DFT-r2SCAN run on In3B2PAs4 (Imm2), (010) surface, 7.6 Å film finished: surface energy γ = 0.5 J/m²
MACE-MPA-0 (machine-learned potential) run on (010)-oriented BaLaAgS3 surface (P21/m, monoclinic), 8.5 Å thick finished: surface energy γ = 0.7 J/m²
r2SCAN+rVV10 run on WCoGe (P-62m, hexagonal) finished: net magnetic moment μ = 0.5 Bohr magnetons per atom
DFT-PBEsol run on Mg2C3 (C2/m), (100) surface, 18.6 Å film finished: valence band maximum below the vacuum level = 4.0 eV
MS-PBEl run on Ti6Pt7Al16 (Fm-3m), Au substituting for Pt (site 1 of 2), 1 in 7 finished: density of states N(E) averaged over approximately EF ± 0.4 eV = 0.320 states/eV per atom
DFT-HSE06 run on Mg6RhAg2 (P-3m1, trigonal) finished: density of states N(E) averaged over approximately EF ± 0.4 eV = 0.303 states/eV per atom
PET-OMat-S (machine-learned potential) run on (11-20)-oriented Cr4GeC2As surface (P-6m2, hexagonal), 4.4 Å thick finished: surface energy γ = 2.0 J/m²
DFT-r2SCAN run on FePd3Au (C2/c), neutral Pd vacancy (next to 3 Au, 2 Fe and 7 Pd), 30-atom cell finished: density of states N(E) averaged over approximately EF ± 0.4 eV = 0.628 states/eV per atom, electron spin polarization in an energy window around EF = -48.38 %, total spin moment per cell = 24.27 μB, max. atomic spin moment ms = 3.561 μB
B1WC run on Rb2LiCoCl6 (P-3m1, trigonal) finished: calculated largest energy gap near the Fermi level = 3.198 eV, calculated HOMO-LUMO gap = 3.198 eV
DFT-r2SCAN run on stannite-type silver zinc tin sulfide, Pb_Ag center, 1 in every 8 substituted finished: cell length a = 5.543 Å, length of lattice vector c = 12.35 Å, doped-site bond distance d_avg, averaged over the 4 nearest neighbours = 2.806 Å, relative variation of the volume per atom = 3.464 %
HISS run on (001)-oriented Ti3Zn2O surface (P4132, cubic), 5.1 Å thick finished: calculated Eg = 0.0 eV
r2SCAN+rVV10 run on PbGe2Br6 (C2/m, monoclinic), free-standing 2D crystal, 2-layer-thick film finished: energy of cleavage = 0.2 J/m²
MS-B86bl run on Sc2RhIn8 (P4/mmm, tetragonal) finished: density of states N(E) averaged over approximately EF ± 0.4 eV = 0.371 states/eV per atom
MACE-MPA-0 (machine-learned potential) run on Co2HfSi2 (I4/mmm, tetragonal), Fe_Co center, 1 in every 10 substituted finished: substitutional energy = 0.3 eV
r2SCAN+D3(BJ) run on VPtSe4 (C2/m), sheet, 2 layers finished: energy of cleavage = 0.5 J/m²
DFT-PBEsol run on Ti2ZnAl3 (P2/m) finished: density of states N(E) averaged over approximately EF ± 0.4 eV = 0.514 states/eV per atom
DFT-r2SCAN run on Mg3CuAl3Ge2 (P-62m), (10-10) surface, 17.4 Å film finished: density of states N(E) averaged over approximately EF ± 0.2 eV = 0.219 states/eV per atom
DFT-r2SCAN run on tetragonal zirconia, Ag_Zr center, 25% Ag-doped finished: length of lattice vector c = 5.161 Å, doped-site bond distance d_avg, averaged over the 4 nearest neighbours = 2.028 Å, relative variation of the volume per atom = 0.436 %
DFT-HSE06 run on Ta3AlC2 (P63/mmc), Zr substituting for Ta (3-fold site), 1 in 24 finished: density of states N(E) averaged over approximately EF ± 0.4 eV = 0.186 states/eV per atom
DFT-HSE06 run on Hf5ZrN6 (Cm, monoclinic) finished: density of states N(E) averaged over approximately EF ± 0.4 eV = 0.195 states/eV per atom
DFT-PBEsol run on PdRuF6 (R-3, rhombohedral) (remark: doubtful) finished: net magnetic moment μ = 0.0 Bohr magnetons per atom
TASK run on Sc5AlN6 (Pmmm, orthorhombic), V_Al^{×} center, cell size N_atoms = 48 (remark: doubtful) finished: total spin moment per cell = 0.466 μB, max. atomic spin moment ms = 0.076 μB
HISS run on Zr3GeO8 (P-43m) finished: calculated Eg = 6.7 eV
DFT-r2SCAN run on AuInSb (P3m1, trigonal) finished: cell length a = 4.100 Å, length of lattice vector c = 5.092 Å